We ran r2SCAN+U+rVV10 on Tl4Mg2FeCl11 (space group Amm2) and found that its largest atomic moment is 3.89 μB, its magnetisation is 0.00 T and its lead of parallel spins over the best other order is -182.3 meV per magnetic atom. When LiTcNF5 (space group P-1) is calculated with r²SCAN, the largest atomic moment is 1.47 μB, the magnetisation is 0.00 T and the lead of parallel spins over the best other order is -33.8 meV per magnetic atom. We ran r²SCAN on Sc4Fe2AlSi3 (space group P2_1/m) and found that its largest atomic moment is 2.33 μB, its magnetisation is 0.00 T, its size of the spin polarisation at Fermi level is 0.0 % and its lead of parallel spins over the best other order is -23 meV per magnetic atom. When MgMnAs (space group P-62m) is calculated with r²SCAN, the largest atomic moment is 3.63 μB, the magnetisation is 0.00 T, the size of the spin polarisation at Fermi level is 0.0 % and the lead of parallel spins over the best other order is -57.9 meV per magnetic atom.